DFT results

Formula, Symmetry, Case, Theory, Remark, Substitution energy [eV]
NbZr3C4, Cmmm, "point defect Hf_{Zr} (site 1 of 2), 1/12 substitution", BEEF-vdW, doubtful: it includes the strain energy of another functional's geometry, -0.12
Ta2NbSi3C6, P3m1, "N substituting for C (site 6 of 6), 1 in 24", rev-vdW-DF2, doubtful: it includes the strain energy of another functional's geometry, -1.52
MoSi2-type AlCr2, -, "point defect Zn_{Cr}, 1/18 substitution", SevenNet-0 (machine-learned potential), -, 0.63
W2C, Pbcn, "Mo substituting for W, 1 in 16", HSE, -, -0.24
V5S8, C2/m, "Sc substituting for V (site 1 of 3), 1 in 10", LDA, doubtful: it includes the strain energy of another functional's geometry, -1.82
CuAuBa, P-6m2, "point defect Li_{Au}, 1/8 substitution", HSE, doubtful: it includes the strain energy of another functional's geometry, 1.33
rock-salt magnesium selenide, Fm-3m, "point defect P_{Mg}, 1/16 substitution", TPSS, doubtful: it includes the strain energy of another functional's geometry, 4.58
Ti4O5, I4/m, "Sb substituting for Ti, 1 in 16", r²SCAN, doubtful, 6.08
In3Te4, R-3m, "point defect Ge_{In} (site 1 of 2), 1/12 substitution", r2SCAN+SOC, doubtful: it includes the strain energy of another functional's geometry, 0.91
ZnS, P3m1, "Fe substituting for Zn (site 1 of 8), 1 in 24", r²SCAN, "doubtful: the run may have ended in a false, metastable or unconverged electronic or spin state", 1.31
MnYbSb2, P4/nmm, "point defect Pb_{Sb} (8-fold site), 1/16 substitution", LDA, doubtful, 0.70
La7Bi3N2, I4/mmm, "P substituting for Bi (9-fold site), 1 in 6", HSE, doubtful: it includes the strain energy of another functional's geometry, 0.09